First-principles data

Within PW6B95-D3(BJ)//ωB97X-D3(BJ), the reactant complex of the gas-phase ligand exchange Ir(acac)(CO)2 + BCl3 → IrCl(CO)2 + BCl2OC(CH3)(CHC(CH3)(O)) (singlet; acac: acetylacetonate) (remark: not checked against measurements) is found to have an enthalpy at 298 K relative to the separated reactants of -9.2 kJ/mol.

Within PW6B95-D3(BJ)//ωB97X-D3(BJ), the product complex of the gas-phase ligand exchange Ru(CH3)Cp(CO)2 + BH3 → RuHCp(CO)2 + BH2CH3 (S = 0) (remark: not checked against measurements) is found to have an enthalpy at 298 K relative to the separated reactants of -112.8 kJ/mol.

Within ωB97M-V//ωB97X-D3(BJ), the reactant complex of the gas-phase ligand exchange Al(CH3CH(CH3)O)(CH3)2 + BH3 → AlH(CH3CH(CH3)O)(CH3) + BH2CH3 (S = 0) (remark: not checked against measurements) is found to have an enthalpy at 298 K relative to the separated reactants of -152.1 kJ/mol.

an intermediate of the gas-phase reaction Hf(CH3O)3Cp + cyclo[OSiH2OSiH2] → Hf(OSiH2OSiH2OCH3)(CH3O)2Cp (singlet, with both the old and the new bonds; second reactant: a molecular model of a siloxane ring of two Si; surface modeled: silica) was studied in r²SCAN-D4//ωB97X-D3(BJ) (remark: not checked against measurements), where its enthalpy at 298 K relative to the separated reactants equals -107.2 kJ/mol.

the pre-reaction complex of the gas-phase oxidative addition RhCl(CO)₂ + Si₂H₆ → Rh(SiH₃)₂Cl(CO)₂ (S = 0) was studied in PW6B95-D3(BJ)//ωB97X-D3(BJ) (remark: not checked against measurements), where its enthalpy at 298 K relative to the separated reactants equals -89.9 kJ/mol.

Within PBE0-D3(BJ)//ωB97X-D3(BJ), the initial complex formed between NbCl₅ and CH₃OH in the gas phase before protolytic cleavage to Nb(CH₃O)Cl₄ and HCl (S = 0) (remark: not checked against measurements) is found to have an enthalpy at 298 K relative to the separated reactants of -73.0 kJ/mol.

Within ωB97M-V//ωB97X-D3(BJ), the initial complex formed between ZrCl₄ and N₂H₄ in the gas phase before protolytic cleavage to Zr(NH₂NH)Cl₃ and HCl (S = 0) (remark: not checked against measurements) is found to have an enthalpy at 298 K relative to the separated reactants of -110.9 kJ/mol.

the product complex of the gas-phase ligand exchange NbI5 + Al(CH3)3 → Nb(CH3)I4 + Al(CH3)2I (singlet) was studied in r²SCAN-D4//ωB97X-D3(BJ) (remark: not checked against measurements), where its enthalpy at 298 K relative to the separated reactants equals -79.7 kJ/mol.

Within r²SCAN-D4//ωB97X-D3(BJ), the product complex for the gas-phase ligand-exchange reaction TiI₄ + Al(CH₃)₃ → Ti(CH₃)I₃ + Al(CH₃)₂I (S = 0) (remark: not checked against measurements) is found to have an enthalpy at 298 K relative to the separated reactants of -33.5 kJ/mol.

Within PW6B95-D3(BJ)//ωB97X-D3(BJ), an intermediate complex in the gas-phase protolytic reaction between IrF₆ and HCl forming IrClF₅ and HF (quartet, whose only reacting bonds are the old Ir-F and the new H-F) (remark: not checked against measurements; strong spin-orbit coupling is left out) is found to have an enthalpy at 298 K relative to the separated reactants of 50.0 kJ/mol.

the reactant complex of the gas-phase oxidative addition WCp2 + Si2H6 → W(SiH3)2Cp2 (triplet state) was studied in PBE0-D3(BJ)//ωB97X-D3(BJ) (remark: not checked against measurements; strong spin-orbit coupling is left out), where its enthalpy at 298 K relative to the separated reactants equals -12.7 kJ/mol.

the product complex of the gas-phase ligand exchange Ti(N(CH3)2)4 + AlCl3 → Ti(N(CH3)2)3Cl + Al(N(CH3)2)Cl2 (singlet) was studied in r²SCAN-D4//ωB97X-D3(BJ) (remark: not checked against measurements), where its enthalpy at 298 K relative to the separated reactants equals -186.2 kJ/mol.

Within PBE0-D3(BJ)//ωB97X-D3(BJ), the reactant adduct in the vapor-phase ligand-exchange step SiHCl₃ + Al(C₂H₅)₃ → SiCl₃CH₂CH₃ + AlH(C₂H₅)₂ (S = 0) (remark: not checked against measurements) is found to have an enthalpy at 298 K relative to the separated reactants of -24.2 kJ/mol.

Within ωB97M-V//ωB97X-D3(BJ), the reactant complex of the gas-phase reaction Hf(CH3)2Cp2 + HOSiH2OSiH2OH → Hf(OSiH2OSiH2OH)(CH3)Cp2 + CH4 (singlet; second reactant: a molecular model of a pair of neighbouring silanols; surface modeled: silica) (remark: not checked against measurements) is found to have an enthalpy at 298 K relative to the separated reactants of -28.2 kJ/mol.

the product complex of the gas-phase silylation Ni(CH2CHCH2)Cp + SiH4 → Ni(CH2CHCH2)(SiH3) + CpH (S = 0) was studied in r²SCAN-D4//ωB97X-D3(BJ) (remark: not checked against measurements), where its enthalpy at 298 K relative to the separated reactants equals 11.3 kJ/mol.

an intermediate of the gas-phase ligand exchange Pt(MeCp)(CH3)3 + AlH(CH3)2 → PtH(MeCp)(CH3)2 + Al(CH3)3 (spin multiplicity 1, containing both the breaking and the forming bonds) was studied in PW6B95-D3(BJ)//ωB97X-D3(BJ) (remark: not checked against measurements), where its enthalpy at 298 K relative to the separated reactants equals -30.4 kJ/mol.

the MoOF₄···SiCl(OSiH₃)₃ reactant complex on the gas-phase pathway to MoOClF₃ + SiF(OSiH₃)₃ (singlet; second reactant: a molecular model of a chloride; surface modeled: silica) was studied in r²SCAN-D4//ωB97X-D3(BJ) (remark: not checked against measurements), where its enthalpy at 298 K relative to the separated reactants equals -47.8 kJ/mol.

Within r²SCAN-D4//ωB97X-D3(BJ), the product complex in the Rh(SiH₃)Cl₂ + SiH₃Cl silylation channel of the gas-phase RhCl₃ + Si₂H₆ reaction (S = 0) (remark: not checked against measurements; a ground state's spin is unsure) is found to have an enthalpy at 298 K relative to the separated reactants of -294.4 kJ/mol.

an intermediate of the gas-phase ligand exchange RhCl(CO)2 + AlI3 → RhI(CO)2 + AlClI2 (singlet, with both the old and the new bonds) was studied in r²SCAN-D4//ωB97X-D3(BJ) (remark: not checked against measurements), where its enthalpy at 298 K relative to the separated reactants equals -190.2 kJ/mol.

the pre-reactive complex for the silylation reaction GaF₃ + SiH₄ → Ga(SiH₃)F₂ + HF in the gas phase (S = 0) was studied in PW6B95-D3(BJ)//ωB97X-D3(BJ) (remark: not checked against measurements), where its enthalpy at 298 K relative to the separated reactants equals -30.5 kJ/mol.

the product complex of the gas-phase silylation Ir(C2H4)2Cp + SiH4 → Ir(C2H4)2(SiH3) + CpH (S = 0) was studied in r²SCAN-D4//ωB97X-D3(BJ) (remark: not checked against measurements), where its enthalpy at 298 K relative to the separated reactants equals -23.2 kJ/mol.

Within ωB97M-V//ωB97X-D3(BJ), the gas-phase H + MoOCl₃ abstraction product complex before dissociation into MoOCl₂ and HCl (triplet state) (remark: not checked against measurements) is found to have an enthalpy at 298 K relative to the separated reactants of -142.1 kJ/mol.

the prereactive complex in the gas-phase abstraction reaction of ZrCl₄ with SiH₃ forming ZrCl₃ and SiH₃Cl (spin multiplicity 2) was studied in ωB97M-V//ωB97X-D3(BJ) (remark: not checked against measurements), where its enthalpy at 298 K relative to the separated reactants equals -18.5 kJ/mol.

the pre-reactive complex of MoOCl₃ and BH₃ in their gas-phase addition to form MoH(BH₂O)Cl₃ (spin multiplicity 2) was studied in PW6B95-D3(BJ)//ωB97X-D3(BJ) (remark: not checked against measurements), where its enthalpy at 298 K relative to the separated reactants equals -104.1 kJ/mol.

the reactant complex of the gas-phase reaction Si(CH3)3(NHSi(CH3)3) + Si(OH)(OSiH3)3 → Si(OH)(CH3)3 + Si(CH3)3(NHSi(OSiH3)3) (singlet; second reactant: a molecular model of a lone silanol; surface modeled: silica) was studied in PBE0-D3(BJ)//ωB97X-D3(BJ) (remark: not checked against measurements), where its enthalpy at 298 K relative to the separated reactants equals -49.2 kJ/mol.

Within PW6B95-D3(BJ)//ωB97X-D3(BJ) (ωB97X-V for some structures), an intermediate formed when WOCl₄ undergoes gas-phase ligand exchange with AlH(CH₃)₂ to yield WH(O)Cl₃ and Al(CH₃)₂Cl (spin multiplicity 1, containing both the breaking and the forming bonds) (remark: not checked against measurements) is found to have an enthalpy at 298 K relative to the separated reactants of -103.9 kJ/mol.

Within PW6B95-D3(BJ)//ωB97X-D3(BJ), the reactant complex of the gas-phase abstraction MoHCp(CO)3 + OH → MoCp(CO)3 + H2O (spin multiplicity 2) (remark: not checked against measurements) is found to have an enthalpy at 298 K relative to the separated reactants of -51.2 kJ/mol.

the product complex of the gas-phase reaction WF6 + HOSiH2OSiH2OH → W(OSiH2OSiH2OH)F5 + HF (singlet; second reactant: a molecular model of a pair of neighbouring silanols; surface modeled: silica) was studied in PW6B95-D3(BJ)//ωB97X-D3(BJ) (remark: not checked against measurements), where its enthalpy at 298 K relative to the separated reactants equals -57.3 kJ/mol.

the product complex of the gas-phase abstraction MoH2Cp2 + H → MoHCp2 + H2 (doublet) was studied in PW6B95-D3(BJ)//ωB97X-D3(BJ) (remark: not checked against measurements), where its enthalpy at 298 K relative to the separated reactants equals -154.0 kJ/mol.

the reactant complex of the gas-phase ligand exchange MoO2F2 + Al(CH3)2Cl → MoO2ClF + Al(CH3)2F (singlet) was studied in PBE0-D3(BJ)//ωB97X-D3(BJ) (remark: not checked against measurements), where its enthalpy at 298 K relative to the separated reactants equals -92.5 kJ/mol.

Within PW6B95-D3(BJ)//ωB97X-D3(BJ), an intermediate formed when ZnCl₂ undergoes gas-phase ligand exchange with AlH(CH₃)₂ to yield ZnHCl and Al(CH₃)₂Cl (spin multiplicity 1, containing both the breaking and the forming bonds) (remark: not checked against measurements) is found to have an enthalpy at 298 K relative to the separated reactants of -133.9 kJ/mol.

Within ωB97M-V//ωB97X-D3(BJ), the product complex of the gas-phase reaction Hf(CH3O)(MeCp)2(CH3) + SiH(NH2)3 → HfH(CH3O)(MeCp)2 + Si(CH3)(NH2)3 (singlet; second reactant: a molecular model of a hydride on nitride; surface modeled: silicon nitride) (remark: not checked against measurements) is found to have an enthalpy at 298 K relative to the separated reactants of -55.1 kJ/mol.